Computed values

| compound | case | functional | remark | minimum Zn-Cu distance [Å] | minimum Zn-Al distance [Å] | Q_Bader of solute Zn [e] | GB expansion along the plane normal, referenced to the clean GB [Å] |
|---|---|---|---|---|---|---|---|
| Zn substituting for Cu at the Σ5 (310)[001] symmetric tilt grain boundary in θ-CuAl2 | solute concentration per unit boundary area: 1.1 nm⁻² | r²SCAN | may include another fault beside the boundary; the solute's site lies off the boundary plane | 2.33 | 2.49 | -1.29 | 0.03 |